ZrSi64 (P-43m)
functional: r²SCAN
ΔH$_{f}$: 0.03 eV/atom

La3Sc2Mg3 (Immm)
functional: r²SCAN
ΔH$_{f}$: -0.03 eV/atom

Mn$_{4}$CoRu$_{3}$ intermetallic (P4/mmm, No. 123)
functional: r²SCAN
ΔH$_{f}$: -0.12 eV/atom

YbGa4Ge2 (I4cm)
functional: r²SCAN
ΔH$_{f}$: -0.22 eV/atom

MnPt$_{12}$Al$_{3}$ intermetallic (P4/mmm, No. 123)
functional: r²SCAN
ΔH$_{f}$: -0.66 eV/atom

AmI$_{3}$ (americium iodide) (Cmcm, No. 63)
functional: r²SCAN+rVV10
ΔH$_{f}$: -1.36 eV/atom

TaRu$_{2}$Zn intermetallic (P4/mmm, No. 123)
functional: r²SCAN
ΔH$_{f}$: -0.35 eV/atom

CsK5I6 (C2/m)
functional: r²SCAN+rVV10
ΔH$_{f}$: -1.70 eV/atom

CuCrO$_{3}$ (copper chromium oxide) (C2/m, No. 12)
functional: r²SCAN+U
ΔH$_{f}$: -1.51 eV/atom

BaN$_{4}$ (barium nitride) (P$\bar{1}$, No. 2)
functional: r²SCAN
ΔH$_{f}$: -0.39 eV/atom

Y$_{4}$Pt$_{2}$Zn intermetallic (R$\bar{3}$m, No. 166)
functional: r²SCAN
ΔH$_{f}$: -0.89 eV/atom

LiZnF$_{3}$ (lithium zinc fluoride) (R3c, No. 161)
functional: r²SCAN
ΔH$_{f}$: -2.82 eV/atom